Crystal & System & Functional & Remark & Result \\
\hline
non-crystalline SiO2 with 4.1 surface OH per nm² & reaction O-H* + O-Cu(dmap)* → (O)2Cu* + Hdmap (later ligand exchange; following O-H* + Cu(dmap)2 → O-Cu(dmap)* + Hdmap; the grafted Cu is bonded to one O of the surface; dmap = 1-dimethylamino-2-propoxo), 1.45 nm² supercell & HSE06-D3(BJ)//r2SCAN+rVV10 & not checked against measurements; may be largely strain; one patch of a glass that a learned potential made & reaction energy with products at infinite separation 2.66 eV; reaction energy, final state = products on the surface before desorption -0.22 eV; ΔE_des of the gaseous product 2.88 eV \\
AlH(CH3)2* → Al(CH3)2* + H* step on a NiAl(110) slab with Al/Ni termination and 2.4 acac per nm² already adsorbed & 1.64 nm² cell, acac: acetylacetonate & optB88-vdW//rev-vdW-DF2 & this method puts whole depositions too far uphill; an adsorbed state may be short-lived; the layer rearranges into a lower form than its reference & ΔE of reaction with adsorbates at infinite separation -0.52 eV \\
HfAl2O5 in the amorphous state & reaction Hf-O + NH3 → Hf-NH2 + H-O of one molecule with one Hf-O bond, a single bond of length 3.89 Å selected for low TS energy, target Hf bound to 6 O, departing O bound to 1 Al plus 2 Hf at 64°, 67° and 134° from the bond & PBE0-D3(BJ) on r2SCAN+rVV10 geometries & the same calculation in r2SCAN+rVV10 missed its lab check on reaction energies; a learned potential made the glass; other bonds change too; the search is unsure in glasses with a metal; the attacked bond doesn't fully break; counted from a lower form of the glass & E(product) − E(empty glass) − E(free molecule) -0.46 eV \\
N(CH3)2 ligand dissociation on Al/Ru-terminated RuAl(110) (Al(N(CH3)2)F* → AlF* + N(CH3)2*) & - & optB88-vdW//rev-vdW-DF2 & this method puts whole depositions too far uphill & ΔE of reaction with adsorbates at infinite separation 0.30 eV \\
surface reaction CH3NH2* → CH2NH2* + H* over θ-CuAl2(101) (Al/Cu termination) & - & optB88-vdW//rev-vdW-DF2 & not checked against measurements & ΔE of reaction with adsorbates at infinite separation 0.30 eV \\
the reaction Si2H6* + F* → SiH3SiH2* + HF* on Ru(0001) precovered with 11.8 F per nm² & 1.02 nm² cell & RPBE//rev-vdW-DF2 & not checked against measurements; it may split as it lands; an adsorbed state may be short-lived & ΔE of reaction with adsorbates at infinite separation -1.22 eV \\
reaction of adsorbed cyclo[CH2CHCHCHCHCHCHCH] with adsorbed O to adsorbed cyclo[CCHCH2CHCHCHCHCH] and OH on Rh(100) & - & optB88-vdW//rev-vdW-DF2 & not checked against measurements & ΔE of reaction with adsorbates at infinite separation 0.27 eV \\
clean Pt(111) & reaction C5H5* → C5H4* + H* (ligand's decomposition on a metal; following CpH → C5H5* + H), 1.07 nm² supercell & RPBE//r2SCAN+rVV10 & not checked against measurements; its electronic state is in doubt & energy change of the reaction 0.86 eV; ΔE_rxn, product at the best site found 0.68 eV \\
Ir(CH2CHCH2)(CO)3* dissociation into Ir(CH2CHCH2)(CO)2* and CO* on Ir(100) & - & rev-vdW-DF2 & this method puts whole depositions too far uphill & ΔE of reaction with adsorbates at infinite separation -0.40 eV \\
AlF2I(ads) → AlF2(ads) + I(ads) on Al-terminated Ni2Al3(10-11) & - & optB88-vdW//rev-vdW-DF2 & this method puts whole depositions too far uphill & ΔE of reaction with adsorbates at infinite separation 0.06 eV \\
Si3N4 (amorphous, surface NH2: 4.3 nm⁻², surface NH: 4.3 nm⁻²) & etch step (*N)2SiF2 + HF(g) + H2O(g) → (*N)SiF3 + *NH + H2O(g) (HF breaking the Si-N back bond, with H2O as the proton's relay; once the site has reacted with 1 HF), cleavage of the 1.71 Å bond of the Si initially coordinated by F at 1.59 and 1.60 Å and N at 1.71 and 1.73 Å, cell area 1.16 nm² & HSE06-D3(BJ)//r2SCAN+rVV10 & not checked against measurements; its edge-sharing tetrahedra may be unusually reactive; one patch of a glass that a learned potential made; one site of one small amorphous model; the surface is metastable, as it has a lower form & E(separated products) − E(separated reactants) -0.82 eV; adsorbed product complex energy with respect to the isolated reactants -1.23 eV \\
Br-terminated Ge(100)-(2×1), one Br per dimer atom & etch step (*Ge)2(*GeBr)GeBr + Br(g) → Ge-Br-Ge, with the radical bridging the two atoms whose bond has parted (Br• breaking the Ge-Ge dimer bond), 1.28 nm² supercell & HSE06-D3(BJ)//r2SCAN+rVV10 with a ωB97M-V cluster correction & not checked against measurements; without the halogen atom's spin-orbit coupling & reaction energy from the separated reactants to the product -0.78 eV \\
reaction Al(CH3O)* → Al* + CH3O* on Al-terminated D023-ZrAl3(110) & - & rev-vdW-DF2 & this method puts whole depositions too far uphill & ΔE of reaction with adsorbates at infinite separation -0.48 eV \\
the reaction [CH3][N]1[SiH2]2[N]([CH3])[C]12[CH3]* → cyclo[C(CH3)N(CH3)SiH2N(CH3)]* on Ni/Si-terminated NiSi(010) (axes b < a < c) & - & r2SCAN+rVV10//rev-vdW-DF2 & not checked against measurements; a bond is so stretched that an adsorbate may be little more than its pieces & ΔE of reaction with adsorbates at infinite separation -0.28 eV \\
GaN(0001), with OH on three in four of the top Ga atoms and H2O on the rest & reaction O-H* + AlMe3 → O-AlMe2* + CH4 (first ligand exchange), 1.05 nm² cell & RPBE//r2SCAN+rVV10 & not checked against measurements; the polar slab has an unscreened field & energy of reaction between isolated reactants and isolated products -1.93 eV; reaction energy at the most stable site found, from separated reactants to separated products -2.05 eV; product-complex energy relative to the separated reactants (products adsorbed, not yet desorbed) -1.82 eV; ΔE_des of the gaseous product -0.11 eV \\
bond-breaking step H2O* → OH* + hydrogen adatom on molybdenum (321) with a preadsorbed N(CH3)2 density of 3.6 nm⁻² & supercell area of 1.11 nm² & RPBE//rev-vdW-DF2 & not checked against measurements & ΔE of reaction with adsorbates at infinite separation -1.63 eV \\